formula; case; method; clamped-ion piezoelectric constant e33 [C/m²]; internal-strain part of the piezoelectric constant e33 [C/m²]; clamped-ion elastic constant C33 [GPa]
polar orthorhombic (Pca21) HfO2 with Zr on 75% of the cation sites, with the dopants filling adjacent cation planes in turn, normal to the polar phase's a axis; stress-free, Zr24Hf8O64 cell, single domain, axis 1 the long one and 3 along the polarization as counted from fluorite; r2SCAN+rVV10; 0.65; -2.25; 430
wurtzite AlN alloyed with B at 16.7% of the cation sites; stress-free, one quasi-random Al40B8N48 cell, single domain; r2SCAN+rVV10; -0.47; 1.66; 517
wurtzite AlN alloyed with Sb at 16.7% of the cation sites; stress-free, one quasi-random Al40Sb8N48 cell, single domain; r2SCAN+rVV10; -0.58; 1.47; 417
noncentrosymmetric orthorhombic Pca2₁ polymorph of Hf0.5Zr0.5O2; (101) film at +2% biaxial strain, one quasi-random Hf16Zr16O64 cell, single domain, axis 1 the long one and 3 along the polarization as counted from fluorite; r2SCAN+rVV10; 0.63; -2.20; 427
wurtzite AlN with Mg on 4.17% of the cation sites and Ta on 2.08% of the cation sites; stress-free, one quasi-random Al45Mg2TaN48 cell, single domain; r2SCAN+rVV10; -0.44; 2.05; 459
wurtzite Al0.83Sc0.17N alloyed with Y at 8.33% of the cation sites; stress-free, one quasi-random Al36Sc8Y4N48 cell, single domain; r2SCAN+rVV10; -0.50; 2.66; 385
Pca2₁ ZrO2 with La on 6.25% and Nb on 6.25% of the cation sites; (001) film at 0% biaxial strain, one quasi-random Zr28La2Nb2O64 cell, single domain, axis 1 the long one and 3 along the polarization as counted from fluorite; r2SCAN+rVV10; 0.66; -2.64; 416
germanium-doped ZrO2 in the polar Pca2_1 phase, Ge on 6.25% of cation sites; (111) film at -2% biaxial strain, one quasi-random Zr30Ge2O64 cell, single domain, axis 1 the long one and 3 along the polarization as counted from fluorite; r2SCAN+rVV10; 0.60; -3.57; 458
noncentrosymmetric orthorhombic Pca2₁ polymorph of HfO2; (011) film at -1% biaxial strain, single domain, axis 1 the long one and 3 along the polarization as counted from fluorite; r2SCAN+rVV10; 0.63; -2.02; 466
wurtzite Al0.67Sc0.33N with Zn on 2.08% of the cation sites and O on 2.08% of the anion sites; stress-free, one quasi-random Al31Sc16ZnN47O cell, single domain; r2SCAN+rVV10; -0.50; 3.29; 359
wurtzite Al0.75Sc0.25N with Y on 16.7% of the cation sites; (0001) film at -1% biaxial strain, one quasi-random Al28Sc12Y8N48 cell, single domain; r2SCAN+rVV10; -0.57; 2.84; 348
La,F-codoped polar orthorhombic HfO2 (Pca2₁) with La on 6.25% of cation sites and F on 3.12% of anion sites; stress-free, one quasi-random Hf30La2O62F2 cell, single domain, axis 1 the long one and 3 along the polarization as counted from fluorite; r2SCAN+rVV10; 0.58; -2.03; 440